Simulation summary

Crystal; Symmetry; System; Method; Remark; Work function [eV]
IrZn8; -; (100) slab, approx. thickness: 8 Å, orientation: {110} (parent cubic basis), substitution: Cd for outermost Zn; r²SCAN; -; 4.00
Y3IrPd2Al3; P-62m; (10-10) surface, 12.1 Å film; r²SCAN+SOC; -; 3.03
rhombohedral Co3Al4; #166; (10-11) facet, d_slab = 6.8 Å; GGA-PBEsol; -; 4.15
alpha′-Ag3In; #221; (311) facet, d_slab = 7.5 Å; GGA-PBEsol; -; 4.36
Ca2Ni2Ge; -; (100) slab, about 9 Å thick, orientation given in the ordered crystal's axes, with lithium in place of the outermost calcium; r²SCAN; -; 3.44
ScPdGa; -; (001) slab, thickness ≈ 8 Å, Si substituted for the outermost Ga; HSE; doubtful; 4.38
hexagonal Mg6PtGa2; #189; (10-10) facet, d_slab = 6.7 Å; r²SCAN; -; 4.10
orthorhombic AgCuIn2Bi2; #22; (110) facet, d_slab = 7.2 Å; DFT-LDA; -; 4.43